We ran LDA on MoTi2Al [Fm-3m] and found that its theoretical density is 6.003 g cm⁻³, its mean nearest-neighbour (NN) spacing is 2.698 angstrom, its unit cell dimension a is 6.231 angstrom and its mean Ti-site bond distance (CN = 8) is 2.698 angstrom.